First-principles data

| Crystal | System | Functional | Quadrupole coupling eQVzz/h of ⁶⁹Ga [MHz] | Net spin on the atom (in its Voronoi cell) [electrons] |
|---|---|---|---|---|
| GaN | Tc on the Ga site, charge +2, spin 1, about C3v symmetry, nucleus: Ga with 4 N at 1.94 to 1.95 Å, 5.24 Å from the atom with the most spin | PBEsol on HSE06 geometries | -1.80 | 0.000 |